borophosphosilicate glass (Si₂₈B₆P₄O₇₅, B:P:Si = 3:2:14), reaction Si-O + NH3 → Si-NH2 + H-O of one molecule with one Si-O bond, representative scissile bond of 1.64 Å, attacked Si center 4-fold coordinated by O, departing O 2-fold by Si with a bond angle of 128° by r²SCAN+rVV10 (remark: the glass is a bond-switching model) -> zero-point correction to the reaction energy (from the free gas and the empty glass) 0.07 eV
otherwise hydrogen-terminated Si(001) 2x1 surface, reaction AsH2* + H* → AsH* + H2(g) (elimination from an adsorbed fragment; the group's H leaves with the other site's H) at the two atoms of one dimer (Ge-AsH2 and Ge-H), slab model with a 2.36 nm² lateral cell by r²SCAN+rVV10 (remark: its electronic state is in doubt; the path's product lies well above the lowest) -> zero-point correction to the reaction energy (to the separated products) -0.17 eV
(0001) surface of fluorinated α-Al₂O₃, 15.3 F atoms/nm², ligand transfer F* + Ga(CH3)3 → CH3* + GaF(CH3)2, which hands CH3 to a top Al atom (originally bonded to 3 O and 3 F), periodic surface cell, 1.37 nm² in area by r²SCAN+rVV10 (remark: other bonds change too) -> zero-point correction to the reaction energy (from the separated reactants to the separated products) 0.03 eV
(001)-(2×1) surface of Si, clean away from the reaction site, reaction AsH2* → AsH* + H* (decomposition of an adsorbed fragment; the group's H moves to a surface Si atom that is two bonds from its site, and its As atom bonds to a surface Si atom that is two bonds from its site) at the two atoms of one dimer (Si-AsH2 and Si-H), slab model with a 2.36 nm² lateral cell by r²SCAN+rVV10 (remark: a bare dimer is flat rather than buckled in some state; its electronic state is in doubt) -> zero-point correction to the reaction energy 0.02 eV
Mo(110) with 3.6 I per nm² on its terrace, etch step *MoI + *I → MoI2(g) (the Mo is an adatom, and takes I from the terrace), 1.12 nm² cell by r²SCAN+rVV10 (remark: other bonds change too; the open-shell product is less sure) -> zero-point correction to the reaction energy (to the separated products) -0.04 eV
Ag(111) with 3.5 F/nm² on the terrace, etch step *AgF + *F → AgF2(g) (the Ag is an adatom, and takes F from the terrace), periodic surface cell, 1.15 nm² in area by r²SCAN+rVV10 (remark: the open-shell product is less sure) -> zero-point correction to the reaction energy (to the separated products) 0.01 eV
bare a-InGaZnO₄, etch step *In + *OH + HBr(g) → *In-Br + H2O(g) (HBr turning OH into H2O, with its Br going to In; once the site has reacted with 1 HBr), periodic surface cell, 1.16 nm² in area by r²SCAN+rVV10 (remark: one patch of a glass that a learned potential made; other bonds change too; the reference surface relaxed to a lower form) -> zero-point correction to the reaction energy (from the separated reactants to the separated products) 0.04 eV
NiAl(110) with 4.3 Br per nm² on the terrace, etch step *AlBr + *Br → AlBr2(g) (the Al is an adatom, and takes Br from the terrace), periodic surface cell, 0.92 nm² in area by r²SCAN+rVV10 (remark: the open-shell product is less sure) -> zero-point correction to the reaction energy (to the separated products) -0.04 eV
GaN(0001), with OH on three in four of the top Ga atoms and H2O on the rest, reaction O-H* + Hf(NMe2)4 → O-Hf(NMe2)3* + HNMe2 (first ligand exchange), slab model with a 1.05 nm² lateral cell by r²SCAN+rVV10 (remark: other bonds change too; the polar slab has an unscreened field) -> zero-point correction to the reaction energy (from the separated reactants to the separated products) 0.05 eV
amorphous Si₃N₄ network, reaction Si-N + H2 → Si-H + H-N of one molecule with one Si-N bond, for one representative 1.74 Å Si–N bond, attacked Si coordinated by 4 N, leaving N by 3 Si, at 93° and 145° to the breaking bond by r²SCAN+rVV10 (remark: a learned potential made the glass; the attacked bond doesn't fully break) -> zero-point correction to the reaction energy (from the free gas and the empty glass) 0.30 eV
fluorinated monoclinic HfO2(001), with 7.6 bridging F per nm², etch step *HfF2 + HF(g) → *HfF2-F + H (on 1 O) (HF splitting its H-F bond), periodic surface cell, 1.06 nm² in area by r²SCAN+rVV10 (remark: the surface is metastable, as it has a lower form) -> zero-point correction to the reaction energy (from the separated reactants to the product) 0.10 eV
OH-terminated anatase TiO₂(001) with 4.7 terminal OH groups per nm², reaction O-TiCl3* + H2O → O-TiCl2(OH)* + HCl (co-reactant's ligand exchange; following O-H* + TiCl4 → O-TiCl3* + HCl; the grafted Ti is bonded to one O and one OH of the surface), slab model with a 1.28 nm² lateral cell by r²SCAN+rVV10 (remark: other bonds change too) -> zero-point correction to the reaction energy (from the separated reactants to the separated products) -0.06 eV
Pt(111) with 0.9 Br/nm² on the terrace, etch step *Pt + *Br → PtBr(g) (the Pt is an adatom, and takes Br from the terrace), periodic surface cell, 1.07 nm² in area by r²SCAN+rVV10 (remark: another form of the site takes a further ligand with no barrier; its electronic state is in doubt; the open-shell product is less sure) -> zero-point correction to the reaction energy (to the separated products) -0.03 eV
clean Rh(111), etch step Cl2(g) → 2 Cl (each on 3 Rh) (Cl2 breaking its Cl-Cl bond), periodic surface cell, 0.99 nm² in area by r²SCAN+rVV10 (remark: r2SCAN+rVV10's magnetism here may be an artefact) -> zero-point correction to the reaction energy (from the separated reactants to the product) 0.03 eV
hydroxylated bixbyite In2O3(111), with 3.4 bridging OH per nm², etch step HCl(g) → Cl (on 1 In) + H (on 1 O) (HCl splitting its H-Cl bond, starting over In and O), simulation box with 1.78 nm² in-plane area by r²SCAN+rVV10 -> zero-point correction to the reaction energy (from the separated reactants to the product) 0.15 eV
Re(0001) with 3.8 Br per nm² on its terrace, etch step *ReBr + *Br → ReBr2(g) (the Re is an adatom, and takes Br from the terrace), 1.05 nm² cell by r²SCAN+rVV10 (remark: the open-shell product is less sure) -> zero-point correction to the reaction energy (to the separated products) -0.03 eV
Ru(0001) with 4.0 F/nm² on the terrace, etch step *RuO3 + *F → RuO3F(g) (the Ru is an adatom, and takes F from the terrace), periodic surface cell, 1.01 nm² in area by r²SCAN+rVV10 (remark: other bonds change too; the open-shell product is less sure) -> zero-point correction to the reaction energy (to the separated products) -0.03 eV
amorphous SiO2 with 4.1 OH per nm², reaction O-H* + O-Zr(NMe2)3* → (O)2Zr(NMe2)2* + HNMe2 (later ligand exchange; following O-H* + Zr(NMe2)4 → O-Zr(NMe2)3* + HNMe2; the grafted Zr is bonded to one O of the surface), 1.45 nm² cell by r²SCAN+rVV10 (remark: may be largely strain; one patch of a glass that a learned potential made; other bonds change too) -> zero-point correction to the reaction energy (to the separated products) 0.03 eV
4H-SiC(0001) with single-bilayer steps and hydrogen passivation everywhere but the reaction site, reaction H(g) + NH2* → NH* + H2(g) (abstraction by a radical) at a surface C atom at a step's edge, H bonded to a neighbouring C, A = 2.62 nm² per cell by r²SCAN+rVV10 -> zero-point correction to the reaction energy (from the separated reactants to the separated products) -0.11 eV
amorphous AlN network, reaction Al-N + HF → Al-F + H-N of one molecule with one Al-N bond, single representative site, r(Al–N) = 1.86 Å, 4 N on the attacked Al, 4 Al on the leaving N, angles to the bond 84°/112°/136° by r²SCAN+rVV10 (remark: a learned potential made the glass; other bonds change too; the molecule falls apart with no barrier; the attacked bond doesn't fully break) -> zero-point correction to the reaction energy (from the free gas and the empty glass) 0.12 eV
otherwise H-covered Si0.75Ge0.25(001)-2×1, strained to the lattice of Si (−1.0%), reaction Cl* + H* → HCl(g) (recombinative desorption) at the two atoms of one dimer (Si-Cl and Si-H), 2.36 nm² cell by r²SCAN+rVV10 (remark: one random arrangement of the alloy) -> zero-point correction to the reaction energy (to the separated products) -0.08 eV
otherwise hydrogen-terminated Ge(001) 2x1 surface, reaction GeCl2(g) → GeCl2* (addition to dangling bonds; the Ge atom bridges the two sites) at the two atoms of one dimer (bare Ge and bare Ge), slab model with a 2.56 nm² lateral cell by r²SCAN+rVV10 -> zero-point correction to the reaction energy (from the separated reactants to the product) 0.04 eV
amorphous Si₂N₂O network, reaction Si-O + HCl → Si-Cl + H-O of one molecule with one Si-O bond, representative scissile bond of 1.63 Å, attacked Si center bearing 2 O and 2 N, departing O 2-fold coordinated by Si with a bond angle of 135° by r²SCAN+rVV10 (remark: a learned potential made the glass; the molecule splits at another bond first) -> zero-point correction to the reaction energy (from the free gas and the empty glass) 0.15 eV
otherwise clean 2×1-reconstructed Si(001) with the first atom's dimer partner replaced by one Sn atom, reaction Cl* + H* → HCl(g) (recombinative desorption) at neighbouring atoms of two dimers in one row (Si-Cl and Si-H), slab model with a 2.36 nm² lateral cell by r²SCAN+rVV10 -> zero-point correction to the reaction energy (to the separated products) -0.08 eV
(0001)-oriented LaF₃ surface, ligand transfer F* + Al(CH3)3 → CH3* + AlF(CH3)2, which hands CH3 to a top La atom (originally bonded to 9 F), periodic surface cell, 1.33 nm² in area by r²SCAN+rVV10 (remark: the ligand ends on another atom) -> zero-point correction to the reaction energy (from the separated reactants to the separated products) 0.00 eV
bare WC(0001), ending in W, etch step ClF3(g) → Cl (on 3 W) + 3 F (each on 3 W) (ClF3 breaking its Cl-F bond), 0.88 nm² cell by r²SCAN+rVV10 -> zero-point correction to the reaction energy (from the separated reactants to the product) 0.02 eV
clean Si(001)-2x1 with its in-plane lattice constant changed by +3.0%, reaction 2 Sb (top layer) → Sb2(g) + a dimer vacancy (desorption of a group V dimer) at the two atoms of one dimer (bare Sb and bare Sb), slab model with a 2.51 nm² lateral cell by r²SCAN+rVV10 -> zero-point correction to the reaction energy (to the separated products) -0.06 eV
a-SiBCN (8 at.% H, Si₂₈B₂₄N₅₄C₈H₁₀ supercell), reaction Si-C + HBr → Si-Br + H-C of one molecule with one Si-C bond, site selected as typical, Si–C distance 1.96 Å, first shell of 3 N and 1 C for the attacked Si, 1 B and 3 Si for the leaving C, Si–C–neighbor angles 80°, 108°, 134° by r²SCAN+rVV10 (remark: the glass is a bond-switching model; other bonds change too; this glass's gap and easiest reactions may be those of defects; the molecule splits at another bond first) -> zero-point correction to the reaction energy (from the free gas and the empty glass) 0.17 eV